## orthorhombic ordered ZrI$_{0.5}$Br$_{2.5}$ in Amm2, orthorhombic
r2SCAN+rVV10 shifted to the HSE06 gap results
refractive index extrapolated to infinite wavelength: 2.82
electronic dielectric constant: 7.95
double refraction at long wavelengths: 1.850
refractive-index anisotropy at 589 nm: 1.340
photon energy hν at the 1 per micron onset of direct absorption: 1.20 eV
theoretical absorption threshold measured from the band-gap energy: 0.37 eV